* protonolysis reaction RhCl(PF3)2 + (CH3)2NNH2 → Rh(CH3N(CH3)NH)(PF3)2 + HCl in the gas phase: transition-state theory with Eckart tunneling on ωB97M-V//ωB97X-D3(BJ) (remark: this method missed its lab check on rates; overstated, as the saddle lies below the reactants; the pair may be trapped as a complex) common logarithm of the high-pressure limiting rate coefficient in cm³ molecule⁻¹ s⁻¹ at 100 °C -10.2, common logarithm of the high-pressure limiting rate coefficient in cm³ molecule⁻¹ s⁻¹ at 200 °C -11.4, common logarithm of the high-pressure limiting rate coefficient in cm³ molecule⁻¹ s⁻¹ at 300 °C -12.2, common logarithm of the high-pressure limiting rate coefficient in cm³ molecule⁻¹ s⁻¹ at 400 °C -12.8
* the gas-phase protolysis Ga(CH3O)(CH3)2 + CH3OH → Ga(CH3O)2(CH3) + CH4: transition-state theory with Eckart tunneling on r2SCAN-D4//ωB97X-D3(BJ) (remark: the same calculation in ωB97M-V missed its lab check on rates) common logarithm of the high-pressure limiting rate coefficient in cm³ molecule⁻¹ s⁻¹ at 100 °C -19.0, common logarithm of the high-pressure limiting rate coefficient in cm³ molecule⁻¹ s⁻¹ at 200 °C -18.1, common logarithm of the high-pressure limiting rate coefficient in cm³ molecule⁻¹ s⁻¹ at 300 °C -17.4, common logarithm of the high-pressure limiting rate coefficient in cm³ molecule⁻¹ s⁻¹ at 400 °C -16.9